First-principles data

Q: What does r2SCAN+rVV10+SOC give for Au4 Pd3 Sc1 Ti1 (Cm) (remark: doubtful: it includes the strain energy of another functional's geometry)?
A: The energy relative to the composition-weighted average of Sc2Pd3Au4 and Ti2Pd3Au4 in their C2/m forms is 2.491 meV atom⁻¹.